Simulation summary

MACE-MPA-0 (machine-learned potential) run on rock-salt TlCl in Fm-3m (remark: without LO-TO splitting) finished: highest zone-center phonon frequency = 52 cm-1; vs experiment: TlCl (Pm-3m): zone-centre TO phonon = 63.2 cm⁻¹
LDA run on Ga2PSb in P-4m2, on the lattice of In2PSb (remark: without LO-TO splitting) finished: highest zone-center phonon frequency = 248 cm-1
PBE+D3 run on LiBeAs in P4/nmm, +2.25% isotropic strain within the (110) plane (remark: doubtful; without LO-TO splitting) finished: highest zone-center phonon frequency = 713 cm-1
CHGNet 0.3.0 (machine-learned potential) run on B2 ruthenium aluminide, +2% equibiaxial strain in (111), other strain components zero (remark: without LO-TO splitting) finished: highest zone-center phonon frequency = 143 cm-1